crystal & space group & case & functional & remark & result \\
\hline
SiH2I2* dissociation to SiHI2* + H* on the (10-12) face of Si-terminated NbSi2 carrying 3.9 N(CH3)2 per nm² & - & surface cell area 1.53 nm² & RPBE//rev-vdW-DF2 & the surface itself rearranges; the layer rearranges into a higher form than its reference, and a lower one may exist; any barrier to entering the layer is left out; only an estimate, as no saddle converged & energy of the transition state relative to the gas-phase reactant 2.34 eV \\
Ru & P63/mmc & substitutional Si-Si pair on Ru sites, periodic simulation cell of 96 sites & RPBE on rescaled r2SCAN geometries & not checked against measurements; the interaction reaches far, so further shells and periodic images may matter; only an order of magnitude, with no vibrational entropy & log10 of the equilibrium pairing constant (the pairs' concentration over the product of the lone atoms', all per host atom, in dilute solution at 100 °C) 1.9; log10 of the equilibrium pairing constant (the pairs' concentration over the product of the lone atoms', all per host atom, in dilute solution at 400 °C) 1.5 \\
amorphous In-Ga-Zn oxide (In:Ga:Zn = 10:1:1) & - & In atom (bonded to 6 O; to 5 O without the defect; 3.76 Å from the defect) at an O vacancy (charge +2; the missing O was bonded to 2 In and 2 Zn; nearest metals Zn at 2.2 Å, In at 2.3 Å, In at 2.5 Å, Zn at 2.5 Å and In at 3.4 Å) & HSE06 on r2SCAN geometries & such values missed their lab check, which had only other elements; a learned potential made the glass & quadrupole coupling C_Q of ¹¹⁵In -282 MHz \\
interstitial H in amorphous In-Sn-Zn oxide (In:Sn:Zn = 4:1:1) & - & mean over samples, Fermi level at the conduction band minimum, against ½H2 & DFT-HSE06 & a learned potential made the glass; the activation energy is too high, to judge by measurements on In-Ga-Zn oxides & lowest formation energy plus long-range migration barrier (charge +1) -0.24 eV \\
diamond-cubic Ge & Fd-3m & B on Ge's site next to S on Ge's site, net spin 0 μB at charge +1 and 1 μB at charge 0 & HISS & - & mass-weighted displacement ΔQ between the charge states (+1/0) 3.84 amu^½ Å; largest displacement of an atom between the charge states (+1/0) 0.31 Å \\
(101) surface of α-cristobalite SiO2 with 4.9 Q³ silanols/nm² & - & band of the rock of CH3 bonded to C (mixed with the C-O stretch of O bonded to C and Hf; the 2nd highest in wavenumber of 5 such; 2 modes per cell) at the reacting site after the step O-H* + Hf(OiPr)4 → O-Hf(OiPr)3* + iPrOH, cell area 1.6 nm² & rev-vdW-DF2 & such values missed their lab check in r2SCAN+rVV10; the product may have lower forms & harmonic wavenumber (intensity-weighted mean) 1100 cm-1 \\
amorphous InGaZnO4 of low density (5.24 g/cm³) & - & O atom (bonded to 1 In, 2 Ga and 1 Zn; to 2 Ga and 1 Zn without the defect; 3.17 Å from the defect) at an O vacancy holding one H (charge -1; as H on metal; the missing O was bonded to 2 In and 1 Zn; nearest metals In at 1.5 Å, In at 1.8 Å, Zn at 2.1 Å, Ga at 3.3 Å and Zn at 3.5 Å) & DFT-r2SCAN & such values missed their lab check; a learned potential made the glass; it may ionize in a larger cell; metals trap two of the electrons, and in HSE06 such forms are almost never as stable as charge +1 & quadrupole coupling C_Q of ¹⁷O 3.75 MHz; field-gradient asymmetry η 0.61 \\
ordered Hf0.5Zr0.5O2 & Pc & (La_Hf + V_O) complex, polar orthorhombic phase, Hf and Zr in alternate (001) planes, charge -2, spin 1/2, on the O site with 2 Hf and 1 Zr at a mean 2.11 Å, about C1 symmetry, nucleus: O with 2 Hf at 2.12 to 2.23 Å and 2 Zr at 2.17 to 2.19 Å, 2.19 Å from the atom with the most spin & DD-PBE0 on HSE06 geometries & - & isotropic ¹⁷O hyperfine coupling a -5.51 MHz; axial ¹⁷O hyperfine coupling b (A∥ = a + 2b) -4.44 MHz; quadrupole coupling eQVzz/h of ¹⁷O 1.01 MHz; net spin on the atom (in its Voronoi cell) 0.057 electrons \\
LaAlO3 in non-crystalline form & - & reaction Al-O + HCl → Al-Cl + H-O of one molecule with one Al-O bond, at one 1.74 Å bond picked for a low transition state and for a low product, with the attacked Al bonded to 4 O, and the leaving O to 2 Al and 1 La at angles of 121° and 143° to the bond & r2SCAN+rVV10 & this method missed its lab check on reaction energies; a learned potential made the glass; other bonds change too; the search is unsure in glasses with a metal; the molecule splits at another bond first; the attacked bond doesn't fully break & reaction energy (from the free gas and the empty glass, negative if favourable) -1.54 eV \\
rutile GeO2 & - & point defect Y_Ge, spin magnetic moments of 1 and 0 μB in charge states 0 and -1, respectively & DFT-HSE06 & such barriers missed their lab check, and real ones can be far lower & classical capture barrier from the configuration-coordinate curves (electron capture at charge 0) 0.78 eV \\
Si-I & - & point defect Rh_Si, uncharged, spin magnetic moment 1 μ_B & r2SCAN + T-matrix & not checked against measurements; leaves out scattering by the defect's spin or reorientation; rough, as its electronic state depends on the k-points & lowest resonant phonon-scattering frequency (sharp or broad, from the scattering phase shifts) 1.9 THz \\
rutile cell of 16 TiO2 formula units in which 1 Bi and 1 Ta occupy Ti sites & - & stress-free P1 cell, most stable atomic arrangement found, axes from the ideal rutile unit cell (a ≤ b) & DFT-PBEsol & the same calculation in r2SCAN+rVV10 missed its lab check; the rutile cell can't hold a distortion that may lower it; functionals disagree on how polar it is; the cell is polar, so this may be a frozen ferroelectric's response; undoped rutile TiO2 comes out much too soft & soft-mode frequency along a 36 cm-1; soft-mode frequency along b 36 cm-1; soft-mode frequency along c 46 cm-1; soft-mode share of the ionic permittivity along a 0.13; soft-mode share of the ionic permittivity along b 0.10; soft-mode share of the ionic permittivity along c 0.68 \\
wurtzite AlN & P63mc & Zn on Al's site next to Zn on Al's site, in its lowest form at each charge & DD-r2SCAN & the spin is unsure; not checked against measurements & lowest principal value of the elastic dipole (positive if it expands the crystal) (charge +1, Fermi level at the valence band top) 6.0 eV; middle principal value of the elastic dipole (positive if it expands the crystal) (charge +1, Fermi level at the valence band top) 12.7 eV; highest principal value of the elastic dipole (positive if it expands the crystal) (charge +1, Fermi level at the valence band top) 15.0 eV \\
polar orthorhombic (Pca21) Hf0.75Zr0.25O2 with Ge on 3.12% of the cation sites & - & fully relaxed, single Hf23Zr8GeO64 SQS & r2SCAN+rVV10 & - & mean Bader charge of Ge 2.51 e; mean Bader charge of Hf 2.73 e; mean Bader charge of Zr 2.69 e; mean Bader charge of O -1.36 e \\
wurtzite-structure GaN containing 25 at.% calcium and 12.5 at.% niobium relative to total cations & - & fully relaxed, single Ga30Ca12Nb6N48 SQS & DFT-PBEsol & the same calculation in r2SCAN+rVV10 missed its lab check & optical permittivity perpendicular to c 6.66; optical permittivity along c 6.65 \\
uncovered (0001) face of cobalt & - & band of the bend of CH bonded to two C (mixed with the bend of CH bonded to two C and two Co; the highest in wavenumber of 3 such; one mode per cell) at the reacting site after the step aniline → NHPh* + H* (aniline dissociates at a bond to H), cell area 0.8 nm² & r2SCAN+rVV10 & not checked against measurements; the product may have lower forms & infrared intensity (per cell, field normal to the surface) 0.3 km/mol \\
amorphous In-Ga oxide (In:Ga = 1:1) & - & O atom (bonded to 3 Ga; 3.12 Å from the defect) at an O vacancy (charge 0; the missing O was bonded to 1 In and 2 Ga; nearest metals Ga at 1.5 Å, In at 1.6 Å, Ga at 2.6 Å, Ga at 3.3 Å and In at 3.4 Å) & LAK on r2SCAN geometries & such values missed their lab check; a learned potential made the glass & quadrupole coupling C_Q of ¹⁷O 4.32 MHz \\
GaAs & F-43m & substitutional P on the As site at the Ga-core 90° Shockley partial, Burgers vector 1/6⟨112⟩, line along ⟨110⟩, glide plane (111), core structure: glide set, with the double-period reconstruction, one defect per 16.0 Å of line & DFT-r2SCAN & this method missed its lab check in Si & binding energy to the dislocation (positive if they attract, Fermi level 0.21 eV above the valence band) 0.14 eV; binding energy to the dislocation (positive if they attract, Fermi level 0.82 eV above the valence band) 0.10 eV \\
uncovered (110) face of molybdenum & - & band of the rock of CH3 bonded to C (the 2nd highest in wavenumber of 3 such; one mode per cell) at the reacting site after the step AlMe2(OiPr) → AlMe(OiPr)* + Me*, cell area 1.1 nm² & r2SCAN+rVV10 & such values missed their lab check in r2SCAN+rVV10; the product may have lower forms & harmonic wavenumber 1107 cm-1 \\
gaseous AlF3(PMe3) & - & name: trifluoro(trimethylphosphine)aluminium & binary-encounter-Bethe (BEB) theory on G0W0 levels//ωB97X-D3(BJ) & this method missed its lab check & peak total electron-impact ionization cross section 17.6 Å² \\
Ru substitution for Si at the (114)[1-10] symmetric tilt GB in C11b-type WSi2 & - & Si substitutional site, 0.7 Å off the boundary plane, 1 solute/0.82 nm² & DFT-r2SCAN & not checked against measurements & segregation energy from a substitutional site in bulk WSi2 (negative if bound) -2.95 eV \\
h-BN & P63/mmc & C on B's site next to a vacancy of N, at the measured lattice, charge 0 & DFT-r2SCAN & the vacancy's electrons may be shared out unevenly & Bader charge of B (one atom 3.2 Å from the defect's centre) 2.21 e; Bader charge of N (one atom 3.2 Å from the defect's centre) -2.23 e; Bader charge of N (mean over 2 atoms 3.3 Å from the defect's centre) -2.22 e; Bader charge of N (one atom 3.6 Å from the defect's centre) -2.22 e; Bader charge of B (one atom 3.8 Å from the defect's centre) 2.22 e; Bader charge of B (mean over 2 atoms 3.9 Å from the defect's centre) 2.20 e \\
hydroxylated m-ZrO2 (-111) with bridging OH at 4.5 per nm² & - & recoil ejection of Zr from the surface, kick along the outward normal to the Zr atom, which has 6 Zr-O bonds to the surface and lies 2.05 Å below the highest atom, 1.33 nm² cell at 0 K, one trajectory after a recoil of 23.0 eV, the departing fragment being the kicked atoms with any ligands that hung on them, less any that have broken away & r2SCAN molecular dynamics & may be off, as the trajectory didn't conserve energy well & rise of the departing fragment (at 90.88 fs) 3.50 Å; rise of the departing fragment (at 131.77 fs) 4.01 Å; rise of the departing fragment (at 166.27 fs) 4.52 Å; rise of the departing fragment (at 192.8 fs) 5.00 Å \\
dissociation of adsorbed AlH(CH3)2 into adsorbed AlH(CH3) and CH3 on the Al/Ni-terminated NiAl(110) surface bearing 2.4 cyclopentadienyl (Cp) per nm² & - & surface cell area 1.64 nm² & harmonic transition-state theory on optB88-vdW//rev-vdW-DF2 & the same calculation in rev-vdW-DF2 missed its lab check on clean surfaces' barriers; the search may have missed a lower arrangement of the layer; any barrier to entering the layer is left out & log10 of the reaction probability per collision from the gas (300 °C, if the layer doesn't block it) 0.0 \\